Computed values

HgGa2Te4 (Cmce) by r2SCAN+rVV10 -> calculated band gap 1.12 eV